Relaxed structures from a DFT study of these cases:
- a Ga vacancy with added 2 H near the interface of Si3N4 on the polar faces of Al0.25Ga0.75N
- a Ga vacancy near the interface of Si3N4 on the polar faces of Al0.25Ga0.75N

They can include metastable forms and reference structures, such as a clean host or a free molecule. Learned potentials proposed many of the starting structures, and made any amorphous part.

A periodic cell (Al20Ga54H23N146Si50, charge +2, net moment 1 μB), relaxed in HSE06:
293
Lattice="11.4786 0 0 -0.4415 11.4701 0 -0.3003 -0.2072 23.7841" pbc="T T T"
H 7.277 10.304 0.019
N 10.195 1.202 0.472
N 0.035 6.626 0.534
N 9.172 4.406 0.676
N 6.989 1.973 0.803
N 3.832 2.711 0.835
N 0.75 3.518 0.834
N 6.088 5.02 0.771
N 2.119 8.89 0.842
N 10.557 9.672 0.828
N 4.302 11.074 0.768
N 8.3 7.361 0.92
N 5.236 8.031 0.911
N 1.633 0.407 0.963
N 3.096 5.791 0.974
N 7.464 10.412 1.005
Ga 8.74 2.491 1.233
Al 0.402 1.672 1.346
Ga 10.135 7.847 1.324
Al 9.245 10.963 1.306
Ga 6.532 0.267 1.417
Ga 3.361 0.888 1.427
Ga 5.684 3.182 1.394
Ga 10.948 4.861 1.388
Ga 7.83 5.56 1.441
Ga 1.786 7.039 1.361
Al 0.834 10.178 1.414
Ga 2.574 4.08 1.459
Al 4.761 6.257 1.452
Ga 6.979 8.62 1.53
Ga 3.898 9.323 1.482
N 9.218 10.915 3.235
N 0.348 1.734 3.269
N 8.784 2.491 3.252
N 10.958 4.816 3.307
N 10.093 7.814 3.297
N 0.852 10.053 3.331
N 6.516 0.186 3.371
N 3.486 0.933 3.382
N 5.654 3.294 3.36
N 2.569 4.026 3.41
N 7.819 5.517 3.368
N 4.822 6.305 3.376
N 1.73 7.087 3.366
N 6.937 8.591 3.444
N 3.892 9.302 3.413
Ga 1.679 0.429 3.894
Ga 10.09 1.223 3.928
Ga 6.992 1.99 3.921
Ga 9.197 4.256 3.94
Al 3.038 5.8 3.902
Ga 8.31 7.312 3.949
Ga 10.536 9.623 3.904
Ga 7.437 10.413 3.946
Ga 3.897 2.727 3.985
Ga 0.798 3.49 3.957
Al 6.078 5.026 3.965
Ga -0.031 6.573 3.964
Al 5.204 8.055 4
Al 2.138 8.827 3.975
Ga 4.335 11.121 4.027
N 2.995 5.798 5.843
N 1.682 0.425 5.886
N 10.089 1.19 5.893
N 6.983 1.924 5.911
N 3.885 2.707 5.939
N 0.77 3.49 5.923
N 9.245 4.255 5.903
N 6.093 4.998 5.856
N -0.025 6.506 5.926
N 8.305 7.317 5.897
N 5.178 8.094 5.89
N 2.162 8.812 5.883
N 10.523 9.609 5.888
N 7.403 10.424 5.909
N 4.355 11.097 5.991
Ga 10.1 7.812 6.425
Al 6.531 0.182 6.526
Ga 8.755 2.454 6.517
Ga 5.656 3.216 6.529
Ga 2.561 4.008 6.511
Al 10.979 4.745 6.5
Ga 7.858 5.503 6.467
Ga 4.767 6.279 6.495
Al 1.729 7.054 6.46
Ga 6.956 8.618 6.472
Al 3.886 9.332 6.51
Ga 0.836 10.105 6.481
Ga 9.187 10.883 6.486
Ga 3.436 0.925 6.563
Ga 0.373 1.688 6.558
N 6.514 0.183 8.447
N 10.994 4.706 8.409
N 7.801 5.469 8.416
N 1.749 7.052 8.367
N 10.027 7.576 8.351
N 6.918 8.601 8.436
N 3.914 9.294 8.413
N 3.388 0.943 8.548
N 8.76 2.438 8.481
N 5.612 3.229 8.501
N 2.599 3.954 8.488
N 4.826 6.268 8.468
N 0.921 10.138 8.47
N 9.116 10.91 8.455
N 0.394 1.625 8.558
H 0.021 9.794 8.788
H 9.755 10.201 8.793
Ga 9.195 4.254 9.021
Al 6.083 4.971 9.047
Ga 0.032 6.485 8.976
Ga 8.205 7.279 8.952
Al 5.199 8.045 9.008
Ga 6.97 1.963 9.103
Al 3.881 2.699 9.107
Ga 0.847 3.438 9.137
Ga 3.036 5.753 9.079
Ga 2.182 8.796 9.12
Ga 7.367 10.377 9.108
Ga 4.294 11.099 9.071
Al 1.694 0.396 9.204
Ga 10.077 1.18 9.166
N 0.022 6.578 10.902
N 8.294 7.346 10.857
N 5.193 8.052 10.899
N 3.878 2.701 11.013
N 9.208 4.281 10.955
N 6.125 4.962 10.954
N 2.97 5.798 11.031
N 4.261 11.013 11.022
N 1.601 0.306 11.135
N 10.05 1.164 11.129
N 7.038 1.958 11.08
N 0.815 3.424 11.15
N 2.153 8.785 11.097
N 7.438 10.388 11.081
Ga 10.066 7.716 11.355
Ga 10.988 4.8 11.53
Ga 6.947 8.582 11.527
Ga 6.448 0.159 11.623
Al 8.784 2.545 11.61
Ga 5.646 3.187 11.638
Ga 7.853 5.58 11.568
Ga 4.785 6.244 11.562
Al 3.922 9.238 11.601
Ga 3.436 0.899 11.728
Al 0.333 1.629 11.7
Al 1.706 7.042 11.668
Ga 2.609 4.012 11.794
Ga 9.041 10.973 12.027
Ga 0.972 10.023 12.099
N 10.42 9.374 12.313
H 3.585 1.07 13.298
H 0.229 1.485 13.28
N 10.074 8.106 13.304
N 8.948 3.033 13.4
N 10.83 5.336 13.436
N 8.226 5.943 13.448
N 6.968 8.362 13.419
N 6.099 0.108 13.462
N 5.064 6.125 13.455
N 1.449 7.228 13.531
N 4.092 8.712 13.557
N 5.56 3.169 13.735
N 2.96 4.332 13.653
N 9.007 0.074 13.909
H 6.537 3.41 13.934
H 0.03 4.698 13.906
Si 9.201 4.667 13.934
H 4.312 9.65 13.929
N 1.662 9.869 13.92
Si 5.509 7.644 14.049
Si 8.398 7.588 13.958
Si -0.134 6.964 14.086
Si 4.558 4.689 14.226
H 0.447 2.716 14.278
Si 2.455 8.383 14.362
Si 5.605 1.424 14.507
H 9.31 11.073 14.482
Si 8.832 1.831 14.622
Si 6.937 11.288 14.551
N 0.551 3.475 14.961
Si 2.182 3.956 15.121
N 7.256 1.484 15.196
Si 0.937 10.66 15.177
N 1.534 0.865 15.402
N 9.226 4.397 15.588
N 8.516 8.005 15.649
N 10.702 10.694 15.555
N 3.377 2.795 15.704
N 4.66 0.526 15.795
N 10.12 1.905 15.781
N -0.382 6.902 15.814
N 5.724 7.703 15.754
N 6.574 10.242 15.806
Si 10.639 3.525 16.016
N 4.701 4.887 15.95
N 2.841 8.074 16.029
Si -0.088 0.86 16.16
Si 3.031 1.241 16.166
H 9.069 5.168 16.224
N 1.946 5.317 16.232
Si 7.052 8.665 16.292
Si 9.817 7.674 16.74
Si 4.41 7.968 16.77
N 1.311 10.072 16.795
Si 5.263 10.919 16.814
Si 4.533 3.4 16.858
H 6.427 2.131 16.954
Si 0.495 5.82 16.989
Si 3.433 5.449 17.059
Si -0.343 10.257 17.189
N 11.081 4.285 17.45
N 4.259 9.611 17.395
Si 2.531 9.193 17.483
N 5.683 2.415 17.595
H 6.818 6.093 17.672
N 2.595 1.414 17.8
N 10.307 8.973 17.8
N -0.135 0.372 17.875
N 9.404 6.491 17.898
N 6.845 0.172 18.044
N 4.07 6.743 17.959
N 7.107 8.813 18
N 3.479 4.06 18.058
H 2.067 0.665 18.219
N 0.605 6.81 18.414
H 8.717 2.206 18.624
Si 7.938 6.04 18.628
Si 7.374 10.411 18.74
Si 2.678 2.781 18.811
Si 10.071 3.94 18.9
Si 5.898 1.329 19.026
N 9.667 2.263 18.973
N 8.365 4.481 19.184
Si 10.571 6.564 19.204
N 2.121 8.875 19.2
Si 10.368 0.735 19.29
N 8.981 10.722 19.356
Si 10.106 9.342 19.506
Si 6.509 8.162 19.568
Si 4.279 6.314 19.682
N 4.983 -0.031 19.811
N 1.303 3.067 19.832
Si 1.601 7.3 19.793
N 10.944 5.034 19.913
N 3.833 2.329 19.975
N 5.424 4.942 20.033
N 2.561 5.896 20.119
N 7.503 6.892 20.083
N 4.903 7.962 20.119
N 6.413 2.529 20.228
N 9.892 7.808 20.158
N 6.645 9.788 20.167
Si 7.11 4.108 20.289
N 2.144 0.351 20.355
N -0.022 9.922 20.448
Si 1.724 10.095 20.437
Si 1.13 4.694 20.471
Si 4.906 3.401 20.624
Si 3.776 0.765 20.655
Si 4.788 9.771 20.654
Si 1.134 1.628 20.908
N 10.995 0.963 21.001
H -0.375 10.74 20.96
Si 8.693 7.397 21.316
N 0.69 7.386 21.397
H 0.145 8.247 21.354
N 3.145 9.914 21.521
Si 7.265 10.117 21.769
N 8.375 0.3 22.015
N 7.348 4.359 22.031
N 0.77 4.847 22.18
N 9.543 6.049 22.208
N 8.201 8.764 22.171
H 7.569 0.85 22.328
N 4.073 0.961 22.332
N 4.509 3.664 22.275
N 5.536 10.174 22.253
Si 9.812 1.272 22.378
N 1.673 2.317 22.397
N 10.11 3.051 22.382
H 5.461 6.159 22.413
Si -0.174 6.254 22.489
Si 8.957 4.421 22.686
Si 5.764 4.766 22.8
Si 4.054 10.847 22.803
Si 3.424 2.429 22.898
Si 0.369 3.364 22.893
H 1.886 8.674 23.605
H 10.206 9.446 23.589
H 7.947 7.303 23.693
H 4.964 7.866 23.675

A periodic cell (Al20Ga54H23N146Si50, charge +3), relaxed in HSE06:
293
Lattice="11.4786 0 0 -0.4415 11.4701 0 -0.3003 -0.2072 23.7841" pbc="T T T"
H 7.276 10.289 0.017
N 10.197 1.201 0.467
N 0.034 6.629 0.531
N 9.171 4.407 0.674
N 6.989 1.971 0.805
N 3.832 2.713 0.833
N 0.747 3.524 0.835
N 6.088 5.019 0.766
N 2.121 8.893 0.836
N 10.558 9.675 0.818
N 4.3 11.075 0.766
N 8.299 7.361 0.914
N 5.237 8.032 0.906
N 1.636 0.418 0.996
N 3.085 5.791 1.009
N 7.463 10.408 1
Ga 8.744 2.496 1.246
Ga 10.127 7.852 1.337
Al 9.243 10.958 1.316
Ga 6.539 0.259 1.429
Ga 3.387 0.892 1.446
Al 0.378 1.691 1.359
Ga 5.688 3.187 1.407
Ga 10.942 4.87 1.403
Ga 1.757 7.058 1.385
Al 0.825 10.16 1.425
Ga 2.561 4.053 1.475
Ga 7.836 5.566 1.454
Al 4.785 6.265 1.461
Ga 6.985 8.617 1.546
Ga 3.901 9.322 1.49
N 8.785 2.492 3.248
N 9.22 10.914 3.233
N 0.352 1.734 3.266
N 10.958 4.823 3.313
N 10.096 7.816 3.292
N 0.853 10.058 3.325
N 6.517 0.188 3.37
N 3.483 0.934 3.384
N 5.656 3.294 3.36
N 2.57 4.033 3.409
N 7.82 5.524 3.372
N 4.813 6.302 3.37
N 1.728 7.085 3.366
N 3.894 9.303 3.411
N 6.941 8.587 3.45
Ga 1.677 0.428 3.925
Ga 10.088 1.217 3.94
Ga 6.995 1.988 3.942
Al 3.035 5.803 3.936
Ga 10.532 9.616 3.934
Ga 3.902 2.729 4.001
Ga 0.791 3.496 3.973
Ga 9.194 4.26 3.957
Al 6.084 5.028 3.978
Ga -0.049 6.584 4.005
Ga 8.326 7.319 3.991
Al 5.208 8.057 4.013
Al 2.141 8.832 3.988
Ga 7.439 10.409 3.962
Ga 4.339 11.119 4.04
N 1.683 0.426 5.892
N 10.089 1.193 5.891
N 6.982 1.925 5.915
N 3.885 2.708 5.941
N 0.77 3.492 5.924
N 9.244 4.254 5.905
N 6.093 5.001 5.859
N 2.993 5.798 5.852
N -0.034 6.52 5.95
N 8.324 7.325 5.924
N 5.178 8.091 5.891
N 2.163 8.812 5.883
N 10.524 9.611 5.889
N 7.401 10.424 5.91
N 4.353 11.097 5.991
Al 6.533 0.179 6.537
Ga 8.758 2.456 6.53
Ga 5.659 3.22 6.543
Ga 2.558 4.008 6.529
Al 10.976 4.754 6.519
Ga 7.864 5.513 6.49
Ga 4.768 6.279 6.513
Al 1.721 7.055 6.482
Ga 6.962 8.613 6.492
Al 3.886 9.327 6.521
Ga 0.828 10.102 6.5
Ga 9.191 10.88 6.498
Ga 3.435 0.923 6.577
Ga 0.369 1.689 6.573
Ga 10.104 7.837 6.595
N 6.51 0.179 8.45
N 10.997 4.699 8.415
N 7.8 5.467 8.425
N 1.742 7.044 8.374
N 6.92 8.59 8.441
N 3.916 9.287 8.418
N 8.762 2.43 8.486
N 5.61 3.225 8.509
N 2.597 3.947 8.495
N 4.819 6.261 8.476
N 10.08 7.793 8.514
N 0.915 10.133 8.476
N 9.118 10.903 8.453
N 3.384 0.937 8.554
N 0.395 1.621 8.562
H 9.717 10.133 8.747
H 0.025 9.719 8.753
Ga -0.038 6.533 8.946
Ga 8.289 7.295 8.93
Ga 9.197 4.257 9.018
Al 6.091 4.975 9.05
Al 5.208 8.038 9.009
Ga 6.974 1.956 9.101
Al 3.877 2.694 9.11
Ga 0.832 3.443 9.137
Ga 3.02 5.754 9.08
Ga 2.172 8.788 9.113
Ga 7.374 10.364 9.096
Ga 4.293 11.091 9.071
Al 1.683 0.382 9.207
Ga 10.079 1.16 9.166
N 0.026 6.57 10.899
N 8.281 7.337 10.859
N 5.187 8.045 10.902
N 3.877 2.695 11.021
N 9.206 4.273 10.956
N 6.125 4.958 10.96
N 2.972 5.791 11.04
N 4.258 11.009 11.025
N 1.604 0.308 11.149
N 10.052 1.159 11.133
N 7.037 1.95 11.083
N 2.15 8.781 11.095
N 7.437 10.383 11.074
N 0.811 3.424 11.158
Ga 10.08 7.784 11.182
Ga 10.98 4.816 11.514
Ga 6.951 8.573 11.509
Ga 6.452 0.147 11.607
Al 8.787 2.542 11.603
Ga 5.652 3.186 11.617
Ga 7.864 5.587 11.555
Ga 4.786 6.239 11.552
Al 1.694 7.036 11.649
Al 3.917 9.231 11.587
Ga 3.437 0.891 11.728
Al 0.331 1.633 11.702
Ga 2.603 4.008 11.77
Ga 9.046 10.959 12.005
Ga 0.96 10.011 12.078
N 10.414 9.346 12.291
H 3.632 1.08 13.307
H 0.227 1.506 13.288
N 10.075 8.112 13.279
N 8.939 3.029 13.4
N 10.813 5.338 13.431
N 6.967 8.37 13.415
N 6.103 0.092 13.453
N 8.204 5.938 13.453
N 5.051 6.125 13.459
N 1.451 7.21 13.526
N 4.088 8.707 13.556
N 5.567 3.167 13.742
N 2.975 4.317 13.665
N 9.009 0.07 13.9
H 6.548 3.406 13.923
H 0.017 4.71 13.894
Si 9.188 4.668 13.925
Si 8.411 7.592 13.921
H 4.306 9.649 13.918
N 1.653 9.856 13.914
Si -0.156 6.977 14.045
Si 5.514 7.649 14.037
Si 4.586 4.684 14.229
H 0.442 2.731 14.266
Si 2.451 8.373 14.34
Si 5.62 1.418 14.473
H 9.311 11.065 14.468
Si 6.944 11.275 14.537
Si 8.832 1.823 14.609
N 0.547 3.477 14.965
Si 2.164 3.97 15.128
N 7.255 1.472 15.192
Si 0.927 10.647 15.165
N 1.533 0.855 15.393
N 9.22 4.4 15.586
N 8.52 8.003 15.634
N 10.696 10.694 15.552
N 3.351 2.807 15.709
N 5.725 7.699 15.749
N 4.667 0.547 15.791
N 10.114 1.906 15.781
N -0.376 6.908 15.799
N 6.577 10.239 15.804
Si 10.628 3.528 16.01
N 4.714 4.88 15.959
N 2.844 8.069 16.027
Si -0.094 0.86 16.148
Si 3.024 1.237 16.149
H 9.067 5.181 16.209
N 1.955 5.326 16.239
Si 7.059 8.657 16.276
Si 9.819 7.675 16.718
Si 4.416 7.966 16.762
N 1.304 10.068 16.789
Si 5.277 10.926 16.798
Si 4.524 3.4 16.851
H 6.42 2.122 16.955
Si 0.485 5.834 16.973
Si 3.446 5.454 17.063
Si -0.349 10.257 17.181
N 11.083 4.289 17.444
N 4.247 9.623 17.371
Si 2.521 9.189 17.475
N 5.65 2.373 17.584
H 6.824 6.092 17.663
N 2.584 1.418 17.787
N 10.304 8.971 17.794
N -0.13 0.374 17.871
N 9.413 6.497 17.892
N 6.842 0.168 18.044
N 4.079 6.748 17.96
N 7.101 8.811 17.993
N 3.482 4.061 18.061
H 1.976 0.701 18.157
N 0.611 6.812 18.412
H 8.727 2.208 18.609
Si 7.947 6.043 18.614
Si 7.376 10.406 18.734
Si 2.68 2.776 18.809
Si 10.078 3.942 18.891
Si 5.888 1.307 19.028
N 9.671 2.266 18.974
N 8.374 4.487 19.18
Si 10.575 6.569 19.198
N 2.128 8.872 19.195
Si 10.369 0.735 19.283
N 8.982 10.723 19.352
Si 10.106 9.343 19.495
Si 6.515 8.162 19.56
Si 4.283 6.32 19.681
N 4.987 -0.043 19.818
N 1.32 3.066 19.845
Si 1.605 7.299 19.789
N 10.958 5.036 19.908
N 3.853 2.315 19.954
N 5.428 4.946 20.028
N 2.567 5.898 20.119
N 7.51 6.891 20.076
N 4.909 7.96 20.119
N 6.415 2.542 20.192
N 9.894 7.809 20.157
N 6.649 9.785 20.164
N 2.146 0.351 20.35
Si 7.118 4.125 20.284
N -0.02 9.92 20.439
Si 1.725 10.093 20.429
Si 1.141 4.697 20.472
Si 4.903 3.407 20.611
Si 3.776 0.758 20.655
Si 4.792 9.758 20.66
Si 1.131 1.621 20.91
N 10.994 0.959 21
H -0.376 10.733 20.957
Si 8.696 7.395 21.315
N 0.689 7.385 21.392
H 0.149 8.248 21.352
N 3.144 9.912 21.517
Si 7.268 10.116 21.767
N 8.373 0.303 22.013
N 7.35 4.351 22.026
N 0.779 4.846 22.183
N 9.547 6.044 22.2
N 8.203 8.762 22.166
N 4.074 0.959 22.33
N 4.508 3.66 22.265
N 5.537 10.17 22.252
H 7.571 0.84 22.359
Si 9.811 1.271 22.378
N 1.667 2.303 22.407
N 10.113 3.052 22.378
H 5.459 6.152 22.405
Si -0.173 6.254 22.491
Si 8.959 4.419 22.689
Si 5.769 4.763 22.798
Si 4.056 10.843 22.804
Si 3.426 2.424 22.898
Si 0.364 3.364 22.894
H 1.885 8.667 23.6
H 10.201 9.443 23.581
H 7.943 7.305 23.689
H 4.974 7.874 23.671

A periodic cell (Al20Ga54H23N146Si50, charge -1), relaxed in r2SCAN:
293
Lattice="11.4786 0 0 -0.4415 11.4701 0 -0.3003 -0.2072 23.7841" pbc="T T T"
H 7.266 10.331 0.011
N 10.197 1.201 0.468
N 0.043 6.63 0.535
N 9.174 4.408 0.674
N 6.989 1.981 0.772
N 3.832 2.716 0.829
N 0.752 3.522 0.832
N 6.091 5.027 0.762
N 2.127 8.899 0.823
N 10.563 9.682 0.806
N 4.305 11.081 0.772
N 1.637 0.417 0.923
N 3.105 5.805 0.924
N 8.304 7.372 0.91
N 5.243 8.043 0.895
N 7.468 10.427 0.996
Ga 8.739 2.499 1.239
Al 0.408 1.678 1.346
Ga 10.142 7.859 1.324
Al 9.25 10.969 1.306
Ga 6.534 0.281 1.422
Ga 3.357 0.894 1.433
Ga 5.688 3.189 1.395
Ga 10.952 4.87 1.393
Ga 7.836 5.572 1.438
Al 4.764 6.27 1.442
Ga 1.797 7.049 1.362
Al 0.842 10.19 1.399
Ga 2.582 4.101 1.451
Ga 6.985 8.635 1.529
Ga 3.902 9.332 1.487
N 8.789 2.518 3.243
N 9.229 10.94 3.22
N 0.361 1.756 3.255
N 5.662 3.322 3.35
N 10.966 4.842 3.3
N 10.105 7.842 3.28
N 0.865 10.077 3.304
N 6.525 0.21 3.365
N 3.492 0.956 3.372
N 2.579 4.059 3.395
N 7.824 5.546 3.357
N 4.826 6.331 3.361
N 1.742 7.112 3.351
N 6.946 8.616 3.434
N 3.899 9.323 3.407
Ga 1.685 0.445 3.921
Ga 10.101 1.247 3.931
Ga 6.997 2.015 3.933
Ga 9.203 4.288 3.947
Al 3.045 5.831 3.924
Ga 10.556 9.653 3.923
Ga 3.902 2.753 3.988
Ga 0.809 3.515 3.962
Al 6.087 5.058 3.97
Ga -0.023 6.604 3.973
Ga 8.328 7.344 3.96
Al 5.215 8.082 4.009
Al 2.139 8.857 3.991
Ga 7.454 10.436 3.961
Ga 4.341 11.145 4.036
N 3.005 5.845 5.843
N 1.693 0.468 5.871
N 10.099 1.236 5.877
N 6.989 1.96 5.899
N 3.898 2.752 5.925
N 0.78 3.544 5.912
N 9.255 4.303 5.893
N 6.109 5.045 5.853
N -0.019 6.549 5.915
N 8.33 7.358 5.889
N 5.196 8.134 5.885
N 2.172 8.844 5.875
N 10.541 9.65 5.868
N 7.422 10.46 5.908
N 4.367 11.131 5.982
Al 6.545 0.214 6.534
Ga 8.764 2.502 6.512
Ga 5.668 3.262 6.537
Ga 2.574 4.054 6.526
Al 10.99 4.799 6.517
Ga 7.875 5.561 6.494
Ga 4.778 6.327 6.519
Al 1.728 7.103 6.489
Ga 10.12 7.862 6.467
Ga 6.98 8.647 6.502
Al 3.887 9.366 6.534
Ga 9.221 10.918 6.506
Ga 3.443 0.963 6.577
Ga 0.393 1.734 6.559
Ga 0.846 10.149 6.602
N 6.539 0.221 8.434
N 8.755 2.518 8.45
N 10.999 4.78 8.411
N 7.83 5.56 8.428
N 1.735 7.099 8.375
N 10.088 7.776 8.391
N 6.956 8.631 8.444
N 3.941 9.326 8.416
N 9.152 10.994 8.448
N 3.431 1.027 8.532
N 0.423 1.707 8.524
N 5.638 3.295 8.491
N 2.62 4.02 8.483
N 4.838 6.323 8.475
N 0.921 10.217 8.478
H 10.415 8.676 8.75
H 9.91 10.422 8.832
Ga 9.204 4.32 9.033
Ga -0.002 6.573 9.036
Ga 8.3 7.359 9.033
Al 5.225 8.102 9.036
Ga 10.102 1.279 9.125
Ga 6.982 2.003 9.096
Al 3.903 2.767 9.107
Ga 0.854 3.513 9.133
Al 6.112 5.041 9.052
Ga 3.027 5.832 9.092
Ga 2.107 8.904 9.111
Ga 7.414 10.41 9.105
Ga 4.296 11.137 9.06
Al 1.705 0.41 9.165
N 6.139 5.022 10.943
N 8.363 7.407 10.931
N 5.221 8.103 10.923
N 3.913 2.79 11.009
N 9.196 4.326 10.955
N 2.968 5.861 11.041
N -0.02 6.67 10.95
N 4.272 11.063 11.007
N 1.712 0.489 11.109
N 10.074 1.324 11.056
N 7.042 1.993 11.066
N 0.821 3.518 11.128
N 2.179 8.828 11.09
N 7.446 10.427 11.051
Ga 10.968 4.894 11.526
N 10.565 9.819 11.452
Ga 6.478 0.172 11.592
Al 8.79 2.588 11.588
Ga 5.681 3.252 11.634
Ga 7.874 5.644 11.586
Ga 4.788 6.289 11.557
Ga 10.123 7.997 11.614
Ga 6.997 8.615 11.575
Al 3.921 9.28 11.606
Ga 3.492 0.986 11.693
Al 0.362 1.722 11.653
Al 1.668 7.102 11.677
Ga 2.603 4.077 11.78
Ga 9.178 11.025 11.767
Ga 0.903 10.14 11.863
H 0.23 1.561 13.234
H 3.858 1.18 13.303
N 6.085 -0.015 13.418
N 8.928 2.948 13.397
N 10.796 5.189 13.457
N 8.059 5.761 13.505
N 5 6.115 13.457
N 9.985 7.773 13.516
N 6.983 8.277 13.459
N 1.395 7.157 13.558
N 4.065 8.69 13.565
N 5.571 3.161 13.715
N 2.946 4.275 13.662
N 8.992 0.029 13.836
N 1.621 9.846 13.849
H -0.019 4.514 13.864
Si 9.143 4.565 13.937
H 6.54 3.397 13.954
Si 8.396 7.403 14.013
Si 5.488 7.622 14.044
H 4.266 9.629 13.95
Si -0.212 6.832 14.12
Si 4.553 4.659 14.206
H 0.437 2.651 14.298
Si 2.387 8.351 14.324
H 9.3 10.987 14.348
Si 5.537 1.329 14.404
Si 6.937 11.202 14.498
Si 8.804 1.727 14.58
N 0.548 3.381 15.019
N 7.208 1.401 15.141
Si 2.169 3.894 15.122
Si 0.9 10.6 15.118
N 1.51 0.807 15.383
N 10.669 10.639 15.542
N 9.201 4.327 15.609
N 3.366 2.73 15.709
N 8.459 7.851 15.725
N 4.632 0.446 15.772
N 10.073 1.839 15.784
N 5.686 7.652 15.761
N 6.576 10.178 15.795
N 4.706 4.831 15.943
N -0.38 6.786 15.881
Si 10.609 3.456 16.032
N 2.805 8.039 16.022
Si -0.119 0.805 16.131
Si 3.009 1.17 16.147
H 9.049 5.126 16.209
N 1.949 5.246 16.256
Si 7.031 8.59 16.294
Si 9.806 7.583 16.75
Si 4.536 3.338 16.834
Si 4.37 7.926 16.755
N 1.286 10.034 16.773
Si 5.254 10.861 16.775
H 6.401 2.043 16.901
Si 0.499 5.748 17.01
Si 3.446 5.391 17.053
Si -0.367 10.2 17.159
N 4.244 9.57 17.402
N 11.068 4.206 17.476
Si 2.507 9.161 17.456
N 5.693 2.356 17.576
H 6.809 6.046 17.694
N 2.585 1.351 17.797
N 10.302 8.914 17.801
N -0.156 0.318 17.866
N 9.398 6.436 17.948
N 6.854 0.118 18.033
N 4.059 6.694 17.958
N 7.082 8.765 18.012
N 3.496 4.001 18.056
H 2.012 0.621 18.193
H 8.754 2.135 18.48
N 0.607 6.74 18.452
Si 7.927 5.993 18.649
Si 7.369 10.357 18.735
Si 2.665 2.734 18.792
Si 10.058 3.884 18.91
Si 5.921 1.276 19.003
N 9.632 2.204 18.991
N 8.35 4.428 19.197
Si 10.566 6.51 19.229
N 2.107 8.843 19.199
Si 10.355 0.683 19.278
N 8.974 10.667 19.369
Si 10.11 9.294 19.5
Si 6.498 8.124 19.573
Si 4.272 6.276 19.677
N 4.976 -0.058 19.811
N 1.287 3.027 19.82
Si 1.605 7.264 19.8
N 10.922 4.976 19.939
N 3.793 2.31 19.992
N 5.424 4.904 20.021
N 2.564 5.856 20.136
N 7.496 6.862 20.104
N 4.892 7.922 20.131
N 6.392 2.478 20.227
N 9.902 7.769 20.178
N 6.635 9.754 20.175
Si 7.106 4.044 20.292
N 2.138 0.316 20.369
Si 1.716 10.061 20.437
Si 1.119 4.652 20.468
N -0.03 9.886 20.459
Si 3.771 0.746 20.65
Si 4.889 3.372 20.609
Si 4.78 9.739 20.656
Si 1.123 1.596 20.906
N 10.984 0.935 20.999
H -0.389 10.702 20.971
Si 8.693 7.373 21.323
N 0.706 7.368 21.422
H 0.166 8.233 21.38
N 3.138 9.877 21.533
Si 7.259 10.095 21.771
N 8.364 0.284 22.014
N 7.347 4.319 22.032
N 0.772 4.829 22.183
N 9.544 6.029 22.217
N 8.205 8.747 22.176
N 4.071 0.944 22.329
N 4.508 3.649 22.267
N 5.53 10.15 22.262
H 7.562 0.826 22.358
Si 9.805 1.257 22.372
N 1.666 2.298 22.391
N 10.107 3.037 22.375
H 5.475 6.142 22.391
Si -0.164 6.242 22.502
Si 8.956 4.404 22.685
Si 5.764 4.751 22.794
Si 4.049 10.83 22.809
Si 3.421 2.414 22.894
Si 0.369 3.35 22.894
H 1.906 8.672 23.586
H 10.206 9.451 23.566
H 7.947 7.323 23.683
H 4.969 7.893 23.659
